Computed values

Calculations on SnAg₂CSiO₇ in P2₁/m with r²SCAN yield an average electron effective mass of 0.44 m_0. With AM05, we obtain for Al₂ScIn₃N₆ in P31m (uniaxial strain ε = -2.4% along [112̄0]) an average electron effective mass of 0.19 m_0.